Simulation summary

MnAl2PbO6 [R3] by hybrid DFT (HSE06) (remark: not the ground state) → polycrystalline shear modulus in the Voigt-Reuss-Hill approximation 84.77 GPa, Young's modulus E in the Hill approximation 219.4 GPa, elastic stiffness constant C11 349.3 GPa, elastic stiffness constant C12 131.7 GPa, elastic stiffness constant C13 88.68 GPa, elastic stiffness constant C33 293.6 GPa
TaCo6Ge5 [Cmmm] by PET-OMat-S (machine-learned potential) (remark: without LO-TO splitting) → highest optical phonon frequency at Γ 218 1/cm
K2Mg2SbBi [I-4m2] by DFT-PBEsol → me* 0.10 m_0
W9Cu [Cmmm] by PET-OMat-S (machine-learned potential) → volume per atom 15.8 Å³ per atom